Computed values

| Crystal | Space group | Functional | Harmonic mean of the directional hole effective masses [mₑ] |
|---|---|---|---|
| Cd2GeTe4 | I-4, #82 | SCAN | 0.212 |